First-principles data

compound; symmetry; system; theory; calculated E_gap [eV]
Rh5Ge2Si; No. 55; (100) surface, 5.4 Å thick; r2SCAN+D3(BJ); 0.00